Relaxed structures from a DFT study of the gas-phase abstraction Zn(CH3)2 + O → Zn(CH2)(CH3) + OH

They can include metastable forms and fragments. Learned potentials proposed many of the starting structures.

The products' complex (2 C, 6 H, 1 O and 1 Zn atoms, triplet), relaxed in ωB97X-D3(BJ):
10
pbc="F F F"
Zn 0.467 0.099 0.762
C 1.478 -1.285 -0.075
H 0.1 1.583 2.593
H 2.366 -1.746 0.379
H 1.236 -1.704 -1.061
C -1.28 0.402 -1.036
H -0.618 0.735 -1.84
H -1.752 1.144 -0.386
H -1.685 -0.612 -1.083
O -0.312 1.383 1.747
